DFT results

When a Ga atom (bonded to 4 O; 3.29 Å from the defect) at interstitial H (charge -1; as H on metal; nearest metals Zn at 1.6 Å, In at 2.1 Å, Zn at 2.8 Å, In at 3.0 Å and Ga at 3.3 Å) in amorphous InGaZnO4 is calculated with r²SCAN (remark: such values missed their lab check; a learned potential made the glass; usually not the lowest form at this charge), the quadrupole interaction constant C_Q of the ⁷¹Ga nucleus is -18.9 MHz and the EFG asymmetry parameter η is 0.73.
We ran HSE06-D3(BJ)//r2SCAN+rVV10 on the reaction O-H* + Ru(dmpd)2 → O-Ru(dmpd)* + Hdmpd (Ru(dmpd)2 = bis(2,4-dimethylpentadienyl)ruthenium) at a full inhibitor layer of acetic acid (bound by AcOH + OH* → C2H3O2* + H2O; 3.4 per nm²) on a-SiO2 with an OH site density of 4.1 sites/nm² (1.45 nm² supercell) (remark: not checked against measurements; from a constrained structure, not a true saddle; one patch of a glass that a learned potential made; the slab has a lower form) and found that its ΔE‡ relative to the separated reactants is 0.99 eV, its barrier height measured from the adsorbed state is 1.80 eV and its TS energy on the inhibited surface relative to that on the uninhibited surface, each at its best site is 0.81 eV.